Computed values

CaLa2Cu3 (space group #123) by HSE06 → theoretical VBM–CBM gap 0.00 eV
Pd3In (space group Pm-3m) by WC → D(E) averaged from about 0.4 eV below to about 0.4 eV above EF 0.737 states/eV per atom
MoAs2 (space group C2/m), (110) surface, 12.1 Å film by r2SCAN → D(E) averaged from about 0.2 eV below to about 0.2 eV above EF 0.553 states/eV per atom
FeRh3Al2 (space group #123), Ni_Fe defect, 1/4 substitution by PBEsol → energy of substitution 0.08 eV
ordered Tl2S0.5Se0.5 (space group #2) by PBEsol (remark: doubtful) → unit cell dimension b 7.053 angstrom, lattice constant c 7.072 angstrom
RhPoBr (space group #12), 2D sheet, 1-layer slab by BEEF-vdW → IP 5.38 eV
AgCu9 (space group #12) by HISS → theoretical VBM–CBM gap 0.00 eV
Bi2Te2Se(010) (space group #11), slab thickness = 10.8 Å by r2SCAN (remark: doubtful: the cell's symmetry or starting geometry may have kept it from a lower structure) → specific surface energy 0.25 J/m2
Mg3ZnIn2 (space group P4/mmm), neutral Mg-on-In antisite, 24-atom cell by r2SCAN+D3(BJ) → D(E) averaged from about 0.4 eV below to about 0.4 eV above EF 0.365 states/eV per atom
NH4At(110) (space group #215), slab thickness = 6.2 Å by SG4 → electron affinity (EA) 2.31 eV
Au7Al5 (space group C2/m), Hg substituting for Al (12-fold site), 1 in 15 by PET-OMat-S (machine-learned potential) → energy of substitution 1.19 eV
ordered InP0.5As0.5 (space group #29) by GAM (remark: doubtful: the gap is so narrow that the bands may be crossed or inverted) → theoretical direct gap Eg,dir 0.105 eV